First-principles data

wurtzite BeO in P6₃mc, defect pair of a substitutional boron impurity at the beryllium site and a substitutional fluorine impurity at the oxygen site (B_Be–F_O); HSE06 (remark: B_Be–F_O(-3) can rearrange into a lower defect; B_Be–F_O can rearrange into a lower defect); transition level ε(2−/3−) measured from the VBM: 8.07 eV; transition level ε(2−/3−) measured down from the CBM: 1.50 eV
orthorhombic Ga₅As₃S₃ in Pmm2, substitutional nitrogen impurity at the sulfur site (N_S), Wyck. 2h, x/a = 0.5, y/b = 0.34, z/c = 0.27; HSE06 (remark: further charges may be stable); transition level ε(0/−) measured from the VBM: 0.03 eV; transition level ε(0/−) measured down from the CBM: 1.68 eV
stannite Ag₂CdSnS₄, cadmium antisite on the tin site (Cd_Sn); r2SCAN+rVV10 with HSE06 band edges; transition level ε(−/2−) measured from the VBM: 0.57 eV; transition level ε(−/2−) measured down from the CBM: 0.74 eV
monoclinic gallium aluminum phosphide GaAl₂P₃ in Cc, substitutional magnesium impurity at the aluminum site (Mg_Al), Wyck. 4a, frac. coords. 0.5 0.08 0.5; HSE06; transition level ε(0/−) measured from the VBM: 0.08 eV; transition level ε(0/−) measured down from the CBM: 2.21 eV